Calculated properties

interstitial H in amorphous InGaZnO4 (charge +1, as a hydroxyl whose O is bonded to Zn at 2.05 Å, Zn at 2.09 Å, In at 2.28 Å, with the next O 2.39 Å from H) was studied in r²SCAN (remark: a learned potential made the glass; this method's wavenumbers just missed their lab check), where its harmonic wavenumber of the O–H stretching mode equals 3660 cm^-1, its O-H bond length equals 0.971 angstrom and its Bader charge on H equals 0.56 e.